{"formula": "Ta2Nb4VN7", "sg": "P-6m2", "case": "S substituting for N (site 4 of 4), 3.57% S", "xc": "HSE06", "calculated gap between filled and empty levels [eV]": 0.000}
{"formula": "CrAlSe3 (chromium aluminum selenide)", "sg": "P2_1/m, no. 11", "case": "two-dimensional structure, 1 monolayer", "xc": "rVV10", "net moment [μB per atom]": 0.60}
{"formula": "Y3Ru2Au intermetallic", "sg": "P4/mmm, no. 123", "case": "(110) slab, thickness t = 12.0 Å", "xc": "MS0", "work function [eV]": 3.55}
{"formula": "Rh4Co intermetallic", "sg": "R-3m, no. 166", "case": "(11-20) slab, thickness t = 6.6 Å", "xc": "r2SCAN", "mean distance to the nearest neighbour [Å]": 2.520, "distance between the film's outermost nuclei [Å]": 5.153, "shortest distance between two atoms [Å]": 2.353}
{"formula": "CdSn5TeS5", "sg": "Cm, no. 8", "xc": "r2SCAN", "volume [Å³ per atom]": 26.5}
{"formula": "NbCo4Al5 intermetallic", "sg": "P4/mmm, no. 123", "xc": "PBEsol", "calculated band gap [eV]": 0.00}
{"formula": "Sc4MnAl3 intermetallic", "sg": "P4/mmm, no. 123", "xc": "PBEsol", "density of states within about 0.4 eV of the Fermi level [states/eV per atom]": 0.696, "spin polarisation near the Fermi level [%]": -34.27, "largest spin moment on one atom [μB]": 1.166}
{"formula": "Y2Fe2In intermetallic", "sg": "P2/m, no. 10", "xc": "PBEsol", "bulk modulus [GPa]": 88}